DFT-LDA gives Bi5SbTe8S (space group Cm) a calculated electronic band gap of 0.5 eV.
r2SCAN meta-GGA gives the (110) surface of ZnAl3 (space group P4/mmm) (10.0 Å film) a calculated electronic band gap of 0.0 eV.